Simulation summary

Crystal & Case & Functional & Remark & Result \\
\hline
free-standing ZrO2 slab (parent phase: cubic Fm-3m, orientation: (111), cation layers: 5) & pristine surface, fixed symmetry & r²SCAN+rVV10 & not checked against measurements; keeps its phase only while its symmetry is held; the k-mesh can miss a band edge & average bulk-based EA of the two surfaces 3.31 eV \\
a free-standing (001) film of 6 cation layers cut from monoclinic (P21/c) Hf0.5Zr0.5O2 & Hf and Zr in alternate planes, at -3% biaxial strain, bare & r²SCAN+rVV10 & not checked against measurements; the k-mesh can miss a band edge & electron affinity from the bulk band edge for the surface with the higher vacuum level 3.52 eV; electron affinity χ of the lower-E_vac face, referenced to the bulk conduction band minimum 3.41 eV \\
free-standing (010) slab of polar orthorhombic (Pca21) HfO2 with 6 cation layers & polar axis: c, surface substitution: one O by 2 F, substitutions per face: 1, cell area: 26 Å² & HSE06 on r²SCAN+rVV10 geometries & not checked against measurements; the k-mesh can miss a band edge & average bulk-based EA of the two surfaces 3.75 eV \\
freestanding (110)-oriented rutile TiO2 (P42/mnm) film 4 cation layers thick & zero adsorbate coverage & one-shot HSE06 on r²SCAN+rVV10 orbitals and geometries & not checked against measurements; one-shot gaps come out too wide in this compound; the k-mesh can miss a band edge & depth of the conduction band minimum below the vacuum level, averaged over both faces 4.33 eV; computed E_gap (counting any surface states) 4.07 eV \\